Simulation summary

Within PBE0, In3Al2P3As2 (R3m, rhombohedral) (at 6 gigapascals) (remark: without LO-TO splitting) is found to have a maximum zone-center phonon frequency (no LO-TO splitting) of 480 1/cm.
CsRb2PF6 (R3, rhombohedral) was studied in CAM-B3LYP (remark: without LO-TO splitting), where its maximum zone-center phonon frequency (no LO-TO splitting) equals 738 1/cm.
Within rVV10, Pt3TeS2Se3 (Cm, monoclinic) (uniaxial strain ε = -2% along [010]) (remark: without LO-TO splitting) is found to have a maximum zone-center phonon frequency (no LO-TO splitting) of 293 1/cm.
Hg2SiS4 (I-42m, tetragonal) was studied in HSE06 (remark: without LO-TO splitting), where its maximum zone-center phonon frequency (no LO-TO splitting) equals 528 1/cm.